## a-InGaZnO4 with 6.9 surface OH sites per nm², band of the Zn-C stretch of CH2 bonded to C and Zn (mixed with the Ga-O stretch of O bonded to Ga, In and Zn; one mode per cell) at the reacting site after the step O-H* + ZnEt2 → O-ZnEt* + C2H6, simulation cell of 1.2 nm²
r2SCAN+rVV10 results
remark: one small patch, and a learned potential made the glass; noisy force constants; the product may have lower forms
Cartesian force constant between the bond's two atoms (along the bond): 11.8 eV/Å²
share of the named motion in the band: 48 %